GaN, Li_Ga–Ca_Ga pair, charge -2, spin 1/2, about Cs symmetry, nucleus: Ca with 5 N at 2.19 to 2.93 Å, part of the defect, 2.19 Å from the atom with the most spin
functional: PBEsol on HSE06 geometries
remark: the isotropic part lacks core polarization
isotropic ⁴³Ca hyperfine coupling a: -5.94 MHz
anisotropic ⁴³Ca hyperfine constant b (A∥ = a + 2b): -6.37 MHz

amorphous In-Ga-Zn oxide (In:Ga:Zn = 2:3:1), Zn atom (bonded to 4 O at 1.88 to 2.19 Å), defect-free, quenched sample 4
functional: r²SCAN with semicore states
remark: such values missed their lab check; a learned potential made the glass
C_Q(⁶⁷Zn): 35.6 MHz

reaction H2O* + O* → 2 OH* on Ni/Si-terminated NiSi(111) precovered with 13.0 O per nm², 1.16 nm² cell
functional: RPBE//rev-vdW-DF2
remark: the surface itself rearranges; the layer rearranges into a lower form than its reference; an adsorbed state may be short-lived; the layer has a lower arrangement that the search missed; may include a further rebuilding of the surface; the products may have a lower form, or attract; the top lies below the separated reactants or products
activation energy of the reverse reaction from the separately adsorbed products: -0.63 eV

a shorted capacitor of polar (Pca21) Hf0.5Zr0.5O2 (001) between W(110) electrodes, 8 cation planes thick, ordered alloy, bcc W strained to fit the film, abrupt single-domain model, polarization counted from cubic fluorite, polarized from bottom to top, with one added H atom in the top electrode, one per 79 Å², neutral cell, planes counted from the interface that the polarization points away from
functional: r²SCAN+rVV10
remark: not checked against measurements
band shift due to the defect at cation plane 7, relative to EF: 0.00 eV
band shift due to the defect at cation plane 8, relative to EF: -0.01 eV

amorphous InGaZnO4 generated with a cooling rate of 3 K/ps, O atom (bonded to 1 In and 2 Ga; 2.91 Å from the defect) at an O vacancy holding one H (charge +1; as H on metal; the missing O was bonded to 1 In, 1 Ga and 1 Zn; nearest metals Ga at 1.9 Å, Zn at 1.9 Å, In at 2.2 Å, Ga at 3.5 Å and Ga at 3.5 Å)
functional: LAK on r²SCAN geometries
remark: such values missed their lab check; a learned potential made the glass
¹⁷O QCC (C_Q): 5.19 MHz

complexation of aqueous Zr(OH)4(H2O)2 by C5H2F6O2 to form Zr(C5HF6O2)(OH)3(H2O) plus 2 H2O, ligand, in any protonation state: hexafluoroacetylacetonate
functional: ωB97M-V/SMD//B3LYP-D4 with no outer waters
remark: not checked against measurements, and ωB97M-V/SMD's mean absolute error on binding constants is 9.3 log units
log10(Keq) at T = 25 °C: 10.7
ΔrG° at 25 °C: -61.2 kJ mol⁻¹

gaseous La(NEtMe)2(OH), name: bis(ethylmethylamido)(hydroxo)lanthanum
functional: B2GP-PLYP-D3(BJ)//ωB97X-D3(BJ)
remark: not checked against measurements
vertical ionization energy: 7.11 eV
adiabatic ionization energy (AIE): 6.40 eV
vertical electron affinity: 0.23 eV
adiabatic electron affinity: 0.37 eV
negative-ion vertical detachment energy: 0.54 eV

wurtzite (B4) ZnO with a bare (10-10) surface, surface O atom (bonded to 4 Zn; 0.2 Å below the adsorbate-free surface's top heavy atom) beside the adsorbed product of the step Si2Cl6 → SiCl3* + SiCl3* (SiCl3 = trichlorosilyl), coverage 0.75 per nm²
functional: PBEsol ΔSCF on r²SCAN+rVV10 geometries
remark: its lab check passed, but had no case like this; the product may have lower forms
O 1s BE (vs. E_vac of the adsorbate-free surface, one-point calibration to experiment): 535.08 eV
oxygen 1s core-electron binding energy shift (ΔCEBE) from the same level in the substrate: -0.53 eV

HfO2/SiO2 on Si0.75Ge0.25(001) strained to Si, Si atom (bonded to 1 H at 1.55 Å, 2 Si at 2.36 to 2.38 Å and 1 P at 2.37 Å; bonded to the added H and P; 1.3 Å into the Si0.75Ge0.25 from the Si0.75Ge0.25/SiO2 interface at the channel's upper face) at P on Si's site with added H (charge 0; 1.9 Å into the Si0.75Ge0.25 from the Si0.75Ge0.25/SiO2 interface at the channel's upper face) in a stack
functional: r²SCAN ΔSCF on HSE06 geometries
remark: atoms' shifts narrowly missed their lab check; one small model of the interface; the alloy is an ordered stand-in; the frozen core made Si's shifts 12% too large in test molecules
Si 2p binding energy shift with respect to the same atom without the defect: 0.35 eV

AlH(CH3)/RuAl(110) with mixed Al/Ru termination
functional: RPBE//rev-vdW-DF2
remark: the same calculation in rev-vdW-DF2 missed its lab check
ΔEf vs. Al(s) and CH4(g): -1.24 eV

amorphous multicomponent oxide with In, Ga and Zn cations in a mole ratio of 1:3:6, Ga atom (bonded to 4 O; 3.49 Å from the defect) at an O vacancy holding one H (charge +1; as H on metal; the missing O was bonded to 2 Ga and 2 Zn; nearest metals Zn at 1.8 Å, Ga at 1.9 Å, Ga at 2.4 Å, Zn at 2.4 Å and Ga at 3.5 Å)
functional: LAK on r²SCAN geometries
remark: such values missed their lab check; a learned potential made the glass
C_Q(⁷¹Ga): -18.8 MHz

abstraction RhH(CO)4(g) + NH2(g) → Rh(CO)4(g) + NH3(g)
functional: r²SCAN-D4//ωB97X-D3(BJ)
remark: the same calculation in ωB97M-V missed its lab check on transition metals' reaction enthalpies
reaction enthalpy ΔHr (298 K): -151.5 kJ mol⁻¹

Ag (space group Fm-3m), Sn migration by the vacancy mechanism, path: the lowest for long-range travel, on Ag's site, paired with a vacancy of Ag
functional: RPBE
remark: a rival form or path lies close; the same calculation in PBEsol missed its lab check
activation volume for migration (positive when the barrier increases with pressure): 3.9 Å3
dE_m/dε for in-plane biaxial strain, (111) plane (ε > 0 in tension, min. over orientations): -23 meV/%
strain derivative of the migration barrier for biaxial strain in the (111) plane (tensile positive), maximum over orientations: -18 meV/%
minimum strain derivative of the migration barrier over orientations, uniaxial stress along [100] (tensile strain positive): -47 meV/%
highest change in migration barrier per unit tensile strain over all orientations, uniaxial stress along [100]: 19 meV/%

oxygen vacancy (V_O) close to the interface between amorphous Al2O3 and amorphous SiO2, 2.6 Å into the amorphous Al2O3 from interface 1, total charge 0, reaction: the O vacancy + H2 → 2 H on its cations
functional: r²SCAN + transition-state theory with a kT/h prefactor
remark: one path at one site in one model; not checked against measurements
log10 kr (s⁻¹, ZPE-corrected, T = 125 °C): -16.4
log10 kr (s⁻¹, ZPE-corrected, T = 400 °C): -4.2

InN (P63mc) with Se on 2.78% of the N sites (8.9×10²⁰ cm⁻³), periodic array of neutral dopants, at the undoped r2SCAN lattice, no spin-orbit coupling
functional: r²SCAN
remark: not checked against measurements
ΔEV on doping (host-core aligned): -0.032 eV
spectral weight retained by the valence band edge: 97 %
atom-projected weight of Se at the valence band edge EV: 1.4 %

InGaZnO4 (R3m) containing 1.4×10²¹ cm⁻³ of Mn_Zn defects (11.1% of Zn sites), crystal with Ga and Zn in separate layers, periodic array of neutral dopants, at the undoped r2SCAN lattice, no spin-orbit coupling
functional: HSE06 on r²SCAN geometries
remark: not checked against measurements; the valence band edge is ill-defined
calculated average energy above EV of the second-lowest majority-spin defect band in the gap: 1.01 eV
calculated E_min − E_VBM of the second-lowest majority-spin impurity band in the gap: 0.93 eV
calculated top of the second-lowest in-gap impurity band (majority spin) vs. VBM: 1.07 eV
occupancy of the second-lowest majority-spin band of impurity states in the forbidden gap: 100 %
Mn weight of the second-lowest majority-spin in-gap impurity band: 60 %
projection of the second-lowest majority-spin in-gap impurity band onto the atoms adjacent to Mn: 28 %

clean GaP(110) surface, etch step COF2(g) → COF (on 1 P) + F (on 1 Ga) (COF2 breaking its C-F bond), 1.25 nm² cell
functional: RPBE//r²SCAN+rVV10
remark: not checked against measurements; the path starts from an adduct; the saddle covers only a later part of the step
Ea from the adsorbed state: 0.09 eV
transition-state energy vs. reactants at infinite separation: 0.18 eV
overall barrier (largest rise from any state to a later one): 0.18 eV

quartz (SiO2) (space group P3221), F_i–Hf_Si pair, net spin 1 μB at charge 0 and 0 μB at charge -1, in a metastable form at charge -1
functional: r²SCAN
remark: such energies were too low in their lab check
vertical transition energy for radiative electron capture, initial charge state 0: 3.55 eV
vertical optical ionization energy, hole to the valence band, initial charge state 0: 3.06 eV

rearranged form of amorphous HfO2 with F, then modified (O replaced by 2 F: 0.8 per nm²), recoil ejection of HfF from the surface, kick along the outward normal to the group HfF as a whole, which has 2 Hf-O and 5 Hf-F bonds to the surface and whose Hf lies 1.77 Å below the highest atom, 1.19 nm² cell at 0 K, one trajectory after a recoil of 16.41 eV
functional: r²SCAN molecular dynamics
remark: may be off, as the trajectory didn't conserve energy well; a learned potential made the glass
ΔPE at 14.38 fs: 1.56 eV
ΔPE at 26.65 fs: 3.43 eV
ΔPE at 42.41 fs: 5.06 eV
ΔPE at 62.38 fs: 6.15 eV
ΔPE at 84.28 fs: 6.57 eV
ΔPE at 110.31 fs: 8.32 eV

hexagonal Al3Y (space group P63/mmc), antisite mixing between the sublattices, long-range order parameter 0.75, where 1 is ordered and 0 random
functional: PBEsol
remark: the lattice partly rebuilt itself on relaxing
typical Y–Y nearest-neighbor distance: 3.73 Å
typical shortest Y–Al distance for each Y atom: 2.97 Å
typical Al–Al nearest-neighbor distance: 2.72 Å

monoclinic ZrO2 (space group P21/c), O_i–Hf_Zr pair, charge -1, spin 1/2, about C1 symmetry, nucleus: Hf with 7 O at 2.05 to 2.26 Å, part of the defect, 3.23 Å from the atom with the most spin
functional: PBEsol on HSE06 geometries
remark: this charge is never the stable one
Voronoi atomic spin population ρ: -0.003 electrons

gas-phase dissociative electron attachment e⁻ + Se(NH2)(NEt2) → Se(NEt2) + NH2⁻
functional: ωB97M-V//ωB97X-D3(BJ)
remark: not checked against measurements
thermodynamic energy threshold E_thr at 0 K: 1.52 eV

near-interfacial H_i defect in the a-SiO2/single-layer MoS2 heterostructure, 5.1 Å into the amorphous SiO2 from interface 2, bonded to 1 O at charge +1, bonded to 1 Si at charge -1, Fermi level at the VBM of monolayer MoS2, against H2 molecules
functional: HSE06+D3(BJ)
remark: one site in one model; not checked against measurements
formation energy of the defect with charge q = 0: 2.23 eV

alpha-Al2O3 (space group R-3c), Na on Al's site, net spin 3 μB at charge +1 and 2 μB at charge 0
functional: r²SCAN
remark: the spin is unsure; from an extrapolated curve; such values missed their lab check
Franck–Condon energy EFC in final charge state +1, from the ground-state geometry of initial charge state 0: 0.58 eV
Huang–Rhys factor on the q = +1 potential energy surface, starting from the q = 0 structure: 8.0